{"compound": "gaseous SH(OiPr)", "system": "name: hydrido(isopropoxo)sulfur", "method": "ωB97X-D3(BJ)", "zero-point energy [eV]": 2.946}
{"compound": "heavily doped SiGe (F-43m) with 3.7% substitution of Ge by Ga ([Ga] = 8.7×10²⁰ cm⁻³)", "system": "non-SOC calculation, ordered alloy host at its undoped r2SCAN lattice constants, periodic neutral impurity array", "method": "TASK on r2SCAN geometries", "remark": "not checked against measurements", "valence band maximum relative to the Fermi level [eV]": 0.363, "Fermi level position below the conduction band minimum [eV]": 1.394}
{"compound": "[Ba(HO2)(OH)(H2O)5](aq)", "system": "capped octahedral, singlet, ligand bound by 1 O, protonated at O; ligand, in any protonation state: peroxide", "method": "B3LYP-D4/C-PCM with 12 explicit outer waters", "mean Ba–O_ligand bond distance [Å]": 2.711, "⟨r(Ba–O_OH)⟩ [Å]": 2.742, "d_avg(Ba–OH₂) [Å]": 2.865, "hydrogen-bond number N_HB (donor: solute, acceptor: outer waters)": 7, "hydrogen-bond number N_HB (donor: outer waters, acceptor: solute)": 7}
{"compound": "Zr at an Ru site in a-Ru50Ta50", "system": "arithmetic mean over sites", "method": "DFT-r2SCAN", "remark": "not checked against measurements; a learned potential made the glass; some hops differ from the host atom's; only 2 sites gave a value; sites were chosen for an easy hop of the host's atom", "binding energy to a neighboring Ru vacancy (positive = attractive) [eV]": 0.42}
{"compound": "an extra Sc atom in amorphous Al2O3", "system": "mean over cells' lowest sites", "method": "PBEsol on r2SCAN geometries", "remark": "not checked against measurements; a learned potential made the glass; charge or spin leaves the guest in some cells; this method may prefer other sites; inside a band", "trap level E_t − E_v (+/0) [eV]": 3.89}
{"compound": "hydrogenated silicon nitride glass (SiN:H, H atomic fraction 20%) represented by Si44N62H26", "system": "reaction Si-H + CH3OH → Si-OCH3 + H2 of one molecule with one Si-H bond, single representative site, d(Si–H) = 1.48 Å, attacked Si coordination: 1 H + 3 N, leaving H coordination: 1 Si", "method": "r2SCAN on r2SCAN+rVV10 geometries", "remark": "the same calculation in r2SCAN+rVV10 missed its lab check on reaction energies; the glass is a bond-switching model", "reaction energy E_rxn (w.r.t. the isolated molecule and bare glass, by-product outgassed, negative if downhill) [eV]": -0.30}
{"compound": "pseudomorphic Au film on Ag(100)", "method": "rev-vdW-DF2", "remark": "the same calculation in r2SCAN+rVV10 missed its lab check on wetting", "ΔE per atom for adding monolayer 1 from unstrained bulk metal (< 0 for wetting) [eV]": -0.09, "incremental formation energy per atom of layer 2 vs. unstrained bulk metal [eV]": 0.05, "incremental formation energy per atom of layer 3 vs. unstrained bulk metal [eV]": 0.02, "surface energy change Δγ at 1 ML, with the film metal referenced to its bulk [J/m2]": -0.17, "mean adatom binding energy in the first ML, gas-phase atom reference (positive = bound) [eV]": 3.46, "energy per atom for the first ML to go subsurface, under the outermost substrate layer [eV]": -0.01}
{"compound": "O-covered TiN(111) (1 ML O in the sites the next N layer would occupy), 1/3 of the O carrying H", "system": "ethanol adsorbed, supercell area of 0.93 nm²", "method": "optB88-vdW//r2SCAN+rVV10", "remark": "not checked against measurements", "molecular adsorption energy, E(surface + molecule) − E(surface) − E(molecule) [eV]": -0.83}
{"compound": "non-crystalline In–Ga–Zn oxide with [In]:[Ga]:[Zn] = 5:1:3", "system": "In atom (bonded to 5 O; 3.28 Å from the defect) at interstitial H (charge -1; as H on metal; nearest metals Zn at 1.7 Å, Zn at 1.8 Å, Zn at 1.9 Å, In at 3.3 Å and In at 3.3 Å)", "method": "DFT-r2SCAN", "remark": "not checked against measurements; a learned potential made the glass; usually not the lowest form at this charge; without the cell's charged background, about 0.2 eV higher per unit of positive charge; with the core hole its sign may differ", "ΔE_B(In 1s, initial state) with respect to the pristine-film In average [eV]": -0.10, "ΔE_B(In 1s, initial state) with respect to the same site in the defect-free cell [eV]": -0.03}
{"compound": "one Cu adatom on free-standing monolayer 1H-MoS2 with one Mo replaced by Re", "method": "HSE06+rVV10 on r2SCAN+rVV10 geometries", "remark": "not checked against measurements; assumes that the spin changes freely", "penetration barrier through the sheet from the landing site [eV]": 3.42}
{"compound": "pristine copper (100) substrate", "system": "surface Cu atom (bonded to 8 Cu, and to Cl of the adsorbate; level with the adsorbate-free surface's top heavy atom; one of 4 alike) beside reacted MoO2Cl2 (split into ClMoO2 (on Cu) and Cl (on Cu)), areal coverage of 0.99 per square nanometer", "method": "r2SCAN ΔSCF on r2SCAN+rVV10 geometries", "remark": "its lab check passed, but had no case like this; other products may be lower", "Cu 2p3/2 binding energy (referenced to the Fermi level, calibrated to one measured line) [eV]": 932.55, "E_B(Cu 2p3/2) − E_B(substrate Cu 2p3/2) [eV]": -0.25, "initial-state Cu 2p3/2 chemical shift referenced to the substrate signal [eV]": -0.60, "final-state (screening) contribution to the Cu 2p3/2 binding energy shift from the substrate line [eV]": 0.35}
{"compound": "non-crystalline In–Ga–Zn oxide with [In]:[Ga]:[Zn] = 10:1:1", "system": "O atom (bonded to 4 In at 2.10 to 2.32 Å), defect-free, melt-quenched sample 2", "method": "LAK on r2SCAN geometries", "remark": "such values missed their lab check; a learned potential made the glass", "¹⁷O NMR quadrupolar coupling parameter C_Q [MHz]": -0.99}